Calculated properties

We ran HSE06 on neutral Sc_{Al} (6-fold site) in Sc3CoAl5 intermetallic [Amm2, #38] (relative to the pure elements, supercell of 36 atoms) (remark: doubtful: it includes the strain energy of another functional's geometry) and found that its E_form is 0.9 eV.